Calculated properties

amorphous InGaO_x (In/Ga = 2/1), O atom (bonded to 1 In and 2 Ga; 3.27 Å from the defect) at interstitial H (charge -1; as a hydroxyl; nearest metals In at 2.5 Å, Ga at 2.7 Å, In at 2.8 Å, In at 2.8 Å and Ga at 2.9 Å) | HSE06 on r²SCAN geometries (remark: such values missed their lab check; a learned potential made the glass; it may ionize in a larger cell; metals trap two of the electrons, and in HSE06 such forms are almost never as stable as charge +1; includes a lasting rearrangement of the glass) | ¹⁷O quadrupolar coupling constant C_Q: 5.66 MHz
amorphous InGaZnO_x (In/Ga/Zn molar ratio 3/2/1), O atom (bonded to 1 In and 2 Ga at 1.86 to 2.09 Å), melt-quench model no. 5, without defects | LAK on r²SCAN geometries (remark: such values missed their lab check; a learned potential made the glass) | ¹⁷O quadrupolar coupling constant C_Q: 4.52 MHz
amorphous InGaO_x (In/Ga = 1/2), O atom (bonded to 3 In and 1 Ga; 3.74 Å from the defect) at interstitial H (charge -1; as H on metal; nearest metals Ga at 1.5 Å, Ga at 1.9 Å, Ga at 2.8 Å, In at 3.0 Å and Ga at 3.1 Å) | LAK on r²SCAN geometries (remark: such values missed their lab check; a learned potential made the glass; usually not the lowest form at this charge) | ¹⁷O quadrupolar coupling constant C_Q: 1.24 MHz
amorphous GaZnO_x (Ga/Zn = 1/1), O atom (bonded to 2 Ga and 2 Zn; 3.15 Å from the defect) at interstitial H (charge -1; as H on metal; nearest metals Ga at 1.6 Å, Ga at 2.5 Å, Zn at 2.7 Å, Ga at 2.8 Å and Zn at 3.0 Å) | HSE06 on r²SCAN geometries (remark: such values missed their lab check; a learned potential made the glass; usually not the lowest form at this charge; includes a lasting rearrangement of the glass) | ¹⁷O quadrupolar coupling constant C_Q: -2.93 MHz